{"formula": "Cu(100), with half a layer of Cl in fourfold hollows (c(2×2))", "case": "butanethiol adsorbed, 1.01 nm² cell", "xc": "rev-vdW-DF2//r2SCAN+rVV10", "remark": "not checked against measurements", "molecular E_ads, negative for exothermic adsorption [eV]": -0.39}
{"formula": "a-WO3 surface (4.1 OH nm⁻²) representing the native oxide of tungsten", "case": "MoO2Cl2 adsorbed on a full inhibitor layer of ethanol (bound by EtOH + OH* → C2H5O* + H2O; 3.4 per nm²), less one molecule per cell,, 1.46 nm² cell", "xc": "r2SCAN+rVV10", "remark": "not checked against measurements; one patch of a glass that a learned potential made", "molecular E_ads, negative for exothermic adsorption [eV]": -0.76}